First-principles data

CaScAu4Zn2 [R-3m]
functional: r2SCAN
real part ε1 of the complex permittivity for 633 nm light: -8.2
ε2 at 633 nm: 9.7

FeNbPd4 [Cmmm]
functional: r2SCAN
atomic volume: 14.9 Å^3/atom

O6PaSr2Yb [R-3m]
functional: r2SCAN
mean Bader effective charge QB of Sr: 1.65 e
mean Bader effective charge QB of Yb: 2.13 e
mean Bader effective charge QB of Pa: 2.89 e
mean Bader effective charge QB of O: -1.39 e

NaTl2TiF6 [I4/mmm]
functional: r2SCAN+U
formation energy per atom: -2.91 eV atom⁻¹

Cr2O6SnSr [R3]
functional: r2SCAN+U
m* of holes parallel to the (001) plane: 8.2 m₀
c-axis hole effective mass: 49 m₀

La2Ni3CuGa4 [P-4m2]
functional: r2SCAN
width of the energy range where the principal components of Re ε differ in sign: 0.00 eV
⟨ε2^inter⟩ (800–2500 nm): 38

MnNiCu2 [I-4m2]
functional: r2SCAN
PDOS(EF) of manganese 3d orbitals per eV per atom of Mn: 0.31
PDOS(EF) of nickel 3d orbitals per eV per atom of Ni: 0.40
PDOS(EF) of copper 3d orbitals per eV per atom of Cu: 0.076

HfPd2Zn3 [P6/mmm]
functional: r2SCAN
smallest zinc–zinc separation d_min: 2.51 Å
minimum Pd–Zn interatomic distance: 2.60 Å
minimum Hf–Pd interatomic distance: 2.89 Å

O8Sr2Zr3 [C2/m]
functional: HSE06
computed Eg: 5.51 eV

Ba8IrZn2 [C2/m]
functional: r2SCAN+rVV10
elastic stiffness C46: -0.3 GPa

C4H8Cl4O2Te [Cmcm]
functional: r2SCAN+rVV10
atomic volume: 13.0 Å^3/atom

Sr3Ir4Zn2 [C2/m]
functional: r2SCAN
Vzz(Zn): 10.6 ×10²¹ V/m²
zinc electric field gradient (EFG) asymmetry parameter: 0.51
magnitude of the Zn quadrupole coupling constant: 31.3 MHz
frequency of the uppermost Zn NQR line: 8.97 MHz

Cs4AcO4 [C2/m]
functional: r2SCAN+rVV10
valence-band separation Ev1 − Ev2 within the VBM spin channel: 0.00 eV

AgAu2Zn2 [C2/m]
functional: r2SCAN
4d orbital population per Ag atom (occupied states): 9.9
normalized first moment of the occupied Ag 4d projected density of states about EF: -5.19 eV
5d orbital population per Au atom (occupied states): 9.8
normalized first moment of the occupied Au 5d projected density of states about EF: -4.95 eV
3d orbital population per Zn atom (occupied states): 10
normalized first moment of the occupied Zn 3d projected density of states about EF: -7.83 eV

PdY3Zn2 [P-3m1]
functional: r2SCAN
bulk modulus B0: 75 GPa

Cs2H5MgRb [Immm]
functional: r2SCAN shifted to the HSE06 gap
long-wavelength refractive index: 1.78
clamped-ion dielectric permittivity ε(∞): 3.16
refractive index n (λ = 589 nm): 1.83
optical birefringence (λ → ∞): 0.046
birefringence at 589 nm: 0.053
Abbe number: 18

CuZn4 [Cm]
functional: r2SCAN
plasma energy ħω_p: 7.43 eV
square root of the mean-square Fermi velocity: 11.7 ×10⁵ m/s
bulk resistivity × electron mean free path: 11.0 ×10⁻¹⁶ Ω m²
minimum plasma frequency: 6.38 eV
maximum Drude plasma frequency: 8.42 eV
product of bulk resistivity and mean free path (ρ0λ) along the optimal axis: 8.76 ×10⁻¹⁶ Ω m²

C2Co17Sc2 [C2/m]
functional: r2SCAN
m(Sc): -0.12 μB
m(C): 0.03 μB

ClO3SrV [Pnma]
functional: r2SCAN
me* (DOS): 3.8 m₀
effective conduction band density of states (300 K): 1.9e+20 per cm³
splitting between the lowest and second-lowest conduction bands: 0.00 eV
mh*: 2.9 m₀
m*_DOS,h: 5.3 m₀
valence-band effective DOS at 300 K: 3.1e+20 per cm³

Ga3SrZn2 [P6/mmm]
functional: r2SCAN
atomic volume: 19.5 Å^3/atom

Sr4PBr5 [C2/m]
functional: HSE06
computed direct band gap: 2.80 eV
computed band-gap energy (incl. SOC): 2.78 eV

MnSe4Zn3 [P-43m]
functional: r2SCAN
elastic stiffness C11: 82.3 GPa
elastic stiffness C12: 51.1 GPa
elastic stiffness C44: 34.1 GPa

InMg2Pd [P4/mmm]
functional: r2SCAN
average Bader volume per Mg atom: 6.4 Å^3
average Bader volume per Pd atom: 30.2 Å^3
average Bader volume per In atom: 33.0 Å^3

AuCoV6 [Pm-3]
functional: r2SCAN
total magnetic moment per atom: 0.06 μ_B/atom